With rev-vdW-DF2 on r2SCAN+rVV10 geometries, we obtain for the reaction Ge-S + HBr → Ge-Br + H-S of one molecule with one Ge-S bond in amorphous GeS2 (at one 2.27 Å bond picked as typical, with the attacked Ge bonded to 4 S, and the leaving S to 2 Ge at an angle of 82° to the bond) (remark: the same calculation in r2SCAN+rVV10 missed its lab check on reaction energies; a learned potential made the glass) a reaction energy relative to the gas-phase molecule and the pristine glass (negative = exothermic) of -0.25 eV. With RPBE//r2SCAN+rVV10, we obtain for the etch step *SbH2 + *SbH → *Sb + SbH3(g) (SbH3 forming from SbH2 and a neighbouring SbH; once the site has reacted with 3 HBr) on clean GaSb(110) surface (1.58 nm² surface cell) (remark: not checked against measurements; other bonds change too; the initial surface may have a lower form) a rxn energy (to sep. products) of 0.67 eV, a reaction energy (to the separated products, at the best site found) of -0.12 eV and a reaction energy with the products still on the surface, before desorption of 0.83 eV. Calculations on the surface reaction CH₃OH(ads) → CH₃O(ads) + H(ads) on Ru(101̄5) precovered with 1.8 ethylcyclopentadienyl groups per nm² (surface cell area 1.69 nm²) with harmonic transition-state theory on RPBE//rev-vdW-DF2 (remark: any barrier to entering the layer is left out) yield a decadic logarithm of the reactive sticking coefficient at 300 °C in the absence of blocking by the layer of -6.4. With optB88-vdW//rev-vdW-DF2, we obtain for cyclo-C(C)CHCHCHCH_ads at the Rh(100) surface (remark: the same calculation in rev-vdW-DF2 missed its lab check) a formation energy relative to CH₄(g) and H₂(g) of 5.24 eV. Calculations on the (Ti_Al–Be_Al) defect complex in wurtzite AlN (minimum-energy configuration at every charge state) with DD-r2SCAN (remark: not checked against measurements) yield a lowest eigenvalue of the elastic dipole tensor in charge state 0 (positive for lattice expansion) of -4.3 eV, a middle principal value of the elastic dipole tensor Pij at q = 0 (positive = expands the crystal) of -1.5 eV and an elastic dipole tensor, max. principal value (q = 0, > 0 for expansion) of -0.9 eV. With DD-r2SCAN, we obtain for the (Sn_In–P_In) defect complex in ZB InP (minimum-energy configuration at every charge state) (remark: the pair may not be bound) a double donor level (2+/+) above Ev of 0.68 eV, a pressure coefficient of ε(+2/+1) − EV of -16 meV/GPa and a pressure coefficient of EC − ε(+2/+1) of 104 meV/GPa. Calculations on a Ga atom (bonded to 4 O; 2.98 Å from the defect) at an O vacancy holding one H (charge +1; as H on metal; the missing O was bonded to 1 In, 2 Ga and 1 Zn; nearest metals Ga at 2.0 Å, Zn at 2.1 Å, In at 2.3 Å, Ga at 2.4 Å and Ga at 3.4 Å) in amorphous 2:3:1 indium-gallium-zinc oxide with LAK on r2SCAN geometries (remark: such values missed their lab check; a learned potential made the glass; includes a lasting rearrangement of the glass) yield a ⁷¹Ga NMR quadrupolar coupling parameter C_Q of -12.0 MHz. Calculations on the reaction AlH3(N(CH3)3)* → AlH2(N(CH3)3)* + H* on Mo(110) precovered with 2.9 (CH3)3CN per nm² (surface cell area 1.75 nm²) with harmonic transition-state theory on optB88-vdW//rev-vdW-DF2 (remark: the same calculation in rev-vdW-DF2 missed its lab check on clean surfaces' barriers; may be too fast, as any rise to the separated fragments isn't counted) yield a decadic logarithm of the reactive sticking coefficient at 300 °C in the absence of blocking by the layer of 0.0. With PBEsol, we obtain for a single Fe adatom at a densely packed step edge of Ag(100) (remark: the same calculation in r2SCAN+rVV10 missed its lab check on metal adatoms; the adatom is metastable, as it's lower once it enters or rearranges the surface) an adatom adsorption energy at the lower step edge, referenced to the isolated atom (negative if bound) of -3.389 eV. With LAK + defect scattering theory, we obtain for an added Si atom in Ni₂Al₃ (P3̄m1, no. 164) (in an Al site, the original Al pushed off it) (remark: not checked against measurements; less reliable, as a host atom has left its site; may not be converged with the cell's size) an isotropic average of the dilute-limit defect resistivity per at.% of 8.05 μΩ cm per at.%. With RPBE//rev-vdW-DF2, we obtain for the reaction Ir(C2H4)2(acac)* → Ir(C2H4)(acac)* + C2H4* on Ir(111) precovered with 5.0 C2H5 per nm² (1.61 nm² cell, acac: acetylacetonate) (remark: DFT didn't follow the whole path; it binds differently on the clean surface; the clean surface's value is doubtful) a TS energy shift, covered minus clean surface, gas-referenced of 3.42 eV. With r2SCAN on HSE06 geometries, we obtain for the (Ta_Hf–La_Hf) defect complex in HfZrO₄ (Pc, no. 7) (polar orthorhombic phase, Hf and Zr in alternate (001) planes, charge -1, spin 1/2, about C1 symmetry, nucleus: Hf with 7 O at 2.04 to 2.27 Å, 5.11 Å from the atom with the most spin) a Voronoi spin population of the atom of 0.001 electrons.